First-principles data

gaseous Sn(tBu)(NMe2)2, name: (tert-butyl)bis(dimethylamido)tin / ωB97X-D3(BJ) / minimum Hirshfeld spin population on a single dimethylamido ligand 0.13 / maximum Hirshfeld spin population on a single dimethylamido ligand 0.14
gaseous TiCp(NMe2)3⁺, doublet, cation of: (cyclopentadienyl)tris(dimethylamido)titanium / ωB97X-D3(BJ) / minimum Hirshfeld spin population on a single dimethylamido ligand 0.03 / maximum Hirshfeld spin population on a single dimethylamido ligand 0.89
gaseous SiBr(NMe2)2, name: bromobis(dimethylamido)silicon / ωB97X-D3(BJ) / minimum Hirshfeld spin population on a single dimethylamido ligand 0.09 / maximum Hirshfeld spin population on a single dimethylamido ligand 0.14
gaseous BMe(NMe2)2⁺, doublet, cation of: bis(dimethylamino)(methyl)borane / ωB97X-D3(BJ) / minimum Hirshfeld spin population on a single dimethylamido ligand 0.04 / maximum Hirshfeld spin population on a single dimethylamido ligand 0.89
gaseous AlMe(NMe2)2⁺, doublet, cation of: bis(dimethylamido)(methyl)aluminium / ωB97X-D3(BJ) / minimum Hirshfeld spin population on a single dimethylamido ligand 0.03 / maximum Hirshfeld spin population on a single dimethylamido ligand 0.94
gaseous SiEt(NMe2)2, name: bis(dimethylamido)(ethyl)silicon / ωB97X-D3(BJ) / minimum Hirshfeld spin population on a single dimethylamido ligand 0.11 / maximum Hirshfeld spin population on a single dimethylamido ligand 0.13
gaseous SiF(NMe2)2, name: bis(dimethylamido)fluorosilicon / ωB97X-D3(BJ) / minimum Hirshfeld spin population on a single dimethylamido ligand 0.11 / maximum Hirshfeld spin population on a single dimethylamido ligand 0.14